First-principles data

When perovskite (SrTiO$_{3}$)_8 containing 4 substitutional Ba at Sr positions (one quasi-random cell, (110) film at -2% biaxial strain, space group Ama2) is calculated with HSE06 on r2SCAN+rVV10 geometries (remark: not checked against measurements; for one orientation of the dopants), the computed band-gap energy is 3.45 eV.
When an O atom (neighbours Ga at 1.85 Å (which has 4 O), Ga at 1.86 Å (4 O), In at 2.13 Å (5 O); 3.92 Å from the defect) at an O vacancy (charge 0; the missing O was bonded to 1 In and 3 Ga; nearest metals In at 1.8 Å, Ga at 2.0 Å, Ga at 2.3 Å, Ga at 2.3 Å and Zn at 3.5 Å) in non-crystalline In–Ga–Zn oxide with [In]:[Ga]:[Zn] = 2:3:1 (1 eV line broadening, absolute energy scale set by the measured peak of ZnO) is calculated with LAK with a full core hole on r2SCAN geometries (remark: such values missed their lab check; a learned potential made the glass), the E$_{onset}$ (O K-edge, σ = 0.25 Mb) is 532.67 eV, the O K-edge absorption centroid position in the 528–548 eV window is 538.42 eV, the X-ray absorption peak energy E$_{p}$ (O K edge, 1st of 2 peaks) is 534.4 eV and the O K-edge absorption peak energy (2nd of 2 peaks) is 536.6 eV.
When the protonolysis reaction SiCl(NH$_{2}$)$_{3}$(g) + NH$_{3}$(g) → Si(NH$_{2}$)$_{4}$(g) + HCl(g) is calculated with ωB97X-D3(BJ), the singlet TS entropy with respect to the isolated reactants (step 2 of 2, 298 K, 1 bar) is -161.1 J/(mol K) and the zero-point energy contribution to the transition-state enthalpy relative to the separated reactants (singlet pathway, step 2 of 2) is -1.1 kJ/mol.
We ran rev-vdW-DF2 on the band of the Si-C stretch of CH3 bonded to Si (one mode per cell) at the reacting site after the step SiH3CH3(g) → SiH2CH3* + H* (at the two atoms of one dimer (bare Si and bare Ge)) on clean 2×1-reconstructed Si(001) surface (2.4 nm² surface cell) (remark: the product may have lower forms) and found that its harmonic vibrational frequency is 687 cm-1.